Computed values

the gas-phase oxidative addition WCp2 + CH4 → WH(CH3)Cp2; PBE0-D3(BJ)//ωB97X-D3(BJ) (remark: the same calculation in ωB97M-V missed its lab check on transition metals' reaction enthalpies; strong spin-orbit coupling is left out); ΔHr(T = 298 K) -74.3 kJ/mol
gas-phase reaction Ti2Cl8 → 2 TiCl4; CCSD(T)//PBE0-D3(BJ) (remark: not checked against measurements); dissociation enthalpy (T = 298 K) 11.6 kJ/mol
MoOI(ads) → MoI(ads) + O(ads) on the Mo(321) surface; rev-vdW-DF2 (remark: this method missed its lab check); activation energy from the adsorbed reactant 0.65 eV
β-Si₃N₄ (P6₃/m), Nb_Si center, net spin 1 μB at charge -2 and 0 μB at charge -3; r²SCAN (remark: one charge is never the lowest (negative U); one charge would lose its carrier to a band; this method missed its lab check); transition level ε(2−/3−) measured from the VBM 5.05 eV; transition level ε(2−/3−) measured down from the CBM -0.06 eV
the reaction Ti(CH3NCH2)(N(CH3)2)2(Cp)* → Ti(N(CH3)2)2(Cp)* + CH3NCH2* on Al-terminated γ-TiAl(110); optB88-vdW//rev-vdW-DF2 (remark: this method puts whole depositions too far uphill); ΔE_rxn (species adsorbed separately) -1.16 eV
AlH₂ on Al-terminated RuAl(100); rev-vdW-DF2; adsorbate net charge from Bader charge analysis -0.92 e; adsorbate-induced work function change, one adsorbate per 1.07 nm² 0.56 eV; highest harmonic wavenumber of the adsorbate 1245 1/cm
wurtzite BeO (P63mc), vacancy of Be, in its lowest form at each charge; r²SCAN (remark: not checked against measurements); minimum principal component of the elastic dipole tensor, charge state -2, Fermi level at the valence band maximum (positive for expansion) -2.2 eV; P2 (principal elastic dipole components ordered P1 ≤ P2 ≤ P3, positive = expansive), q = -2, EF = E_VBM 11.9 eV; largest principal value of the elastic dipole tensor in charge state -2 with the Fermi level at the VBM (positive for lattice expansion) 11.9 eV
self-trapped holes (a peroxide at charge +2) in amorphous Ga-Zn oxide (Ga:Zn = 5:1), on atoms within a few Å of an O site at the top of the valence band, originally bonded to Ga at 1.86 Å, Zn at 1.96 Å, Zn at 1.97 Å, Ga at 2.14 Å; r²SCAN (remark: a learned potential made the glass; not checked against measurements, and a related check on crystals missed; a single hole may be bound too weakly; one site in one model; the holes would rather be in the valence band); transition level ε(2+/+) measured down from the CBM 2.36 eV; transition level ε(2+/+) measured from the VBM -0.19 eV
beta-SiC, W_Si center; HSE (remark: spin-orbit coupling matters here, and is left out; less sure for a partly filled d or f shell); transition level ε(2+/+) measured from the VBM 1.12 eV; transition level ε(2+/+) measured down from the CBM 1.11 eV; transition level ε(+/0) measured from the VBM 1.78 eV; transition level ε(+/0) measured down from the CBM 0.45 eV [observed: SiC (4H, P63mc): defect level below the conduction band 1.45 eV (for W, deep donor (+/0), approximate optical photoionization threshold, photo-induced absorption threshold)]
Ru(0001), with a quarter layer of O in hcp hollows (2×2), C atom (bonded to 3 H and C) of intact adsorbed acetic acid, coverage 0.99 per nm²; r2SCAN on r2SCAN+rVV10 geometries (remark: the hole is probably overscreened in this small cell); QTAIM charge of C in the presence of the core hole, including the hole's charge -1.11 e; screening electrons gained by the adsorbate with the core hole (Bader count, which overstates charge transfer) 0.43
a-InGaZnO (In:Ga:Zn = 2:1:3), O atom (bonded to 1 In, 1 Ga and 2 Zn; 3.04 Å from the defect) at an O vacancy holding one H (charge -1; as H on metal; the missing O was bonded to 1 In, 2 Ga and 1 Zn; nearest metals Ga at 1.3 Å, In at 1.7 Å, Zn at 2.7 Å, Ga at 3.1 Å and Zn at 3.3 Å); r²SCAN (remark: not checked against measurements; a learned potential made the glass; metals trap two of the electrons, and in HSE06 such forms are almost never as stable as charge +1; without the cell's charged background, about 0.2 eV higher per unit of positive charge; with the core hole its sign may differ); initial-state oxygen 1s core-electron binding energy minus its mean value in the film without defects 0.43 eV; initial-state O 1s core-level binding energy shift relative to the same atom in the defect-free structure -0.20 eV
first transition state for Al-O bond cleavage by HF with H₃O⁺ in the Al₂O₃ cluster model Al(OH)F(H₂O)-OAl(OH)₂(H₂O) in water, 3 further explicit waters, etchant at 1 mol/L, its parts already together, a path on which the metal first binds the new group; at this point: Al-F forms and H transfer; B3LYP-D4/C-PCM; Al–O_LG distance (LG: leaving group) 1.847 Å; absolute value of the imaginary frequency 68 1/cm; incipient Al–F bond length 2.964 Å; entering group–reaction centre–leaving group angle 63 degrees